First-principles data

With DD-PBE0 on HSE06 geometries, we obtain for a germanium monovacancy (V_Ge) in zinc-blende SiGe [F4̄3m] (an ordered alloy, charge -1, spin 1/2, about Cs symmetry, nucleus: Si with 4 Ge at 2.40 to 2.43 Å, 4.14 Å from the atom with the most spin) (remark: a lower, rearranged state exists; the state is in doubt; the ground state is unsure) a net spin on the atom (in its Voronoi cell) of 0.036 electrons.
With r²SCAN on HSE06 geometries, we obtain for the complex formed by substitutional carbon on the silicon site and substitutional phosphorus on the silicon site (C_Si–P_Si) in beta-silicon nitride (charge 0, spin 1/2, about C1 symmetry, nucleus: Si with 4 N at 1.73 to 1.77 Å, 3.0 Å from the atom with the most spin) a net spin on the atom (in its Voronoi cell) of 0.022 electrons.
With DD-PBE0 on HSE06 geometries, we obtain for the complex formed by a silicon monovacancy and a fluorine interstitial (V_Si–Fᵢ) in 4H-silicon carbide [P6₃mc] (4H polytype, charge -2, spin 1/2, on the quasi-cubic site of Si, about Cs symmetry, nucleus: Si with 4 C at 1.86 to 1.89 Å, 4.55 Å from the atom with the most spin, mean of 2 alike) a net spin on the atom (in its Voronoi cell) of 0.007 electrons.
With DD-PBE0 on HSE06 geometries, we obtain for an oxygen divacancy (V_O–V_O) in quartz (silica) [P3₂21] (charge +1, spin 1/2, about C1 symmetry, nucleus: Si with 3 O at 1.62 to 1.64 Å and 1 Si at 2.41 Å, 2.41 Å from the atom with the most spin) (remark: this charge is never the stable one) a net spin on the atom (in its Voronoi cell) of 0.117 electrons.